First-principles data

## Nb2W (P-3m1)
DFT (r2SCAN) results
remark: doubtful
⟨vF⟩: 4.858 10⁵ m/s

## AgCoMg2 (P4/mmm)
DFT (r2SCAN) results
⟨vF⟩: 5.082 10⁵ m/s

## hexagonal close-packed Ir
DFT (LDA) results
remark: doubtful
⟨vF⟩: 5.546 10⁵ m/s

## BiAg3 (Pm-3m)
optB88-vdW results
remark: doubtful
⟨vF⟩: 10.61 10⁵ m/s

## TaVSi2 (Cmmm), fixed HfTaSi2 cell
DFT (LDA) results
⟨vF⟩: 4.543 10⁵ m/s

## SnMg3 (Pm-3m)
MS2 results
remark: doubtful
⟨vF⟩: 9.688 10⁵ m/s

## ZrN (P-6m2)
SCAN results
remark: doubtful
⟨vF⟩: 3.230 10⁵ m/s

## NiAg (Pm-3m)
DFT (PBEsol) results
⟨vF⟩: 2.339 10⁵ m/s
maximum site-projected spin moment: 0.193 μ_B
energy relative to the P4/mmm phase: 22.93 meV per atom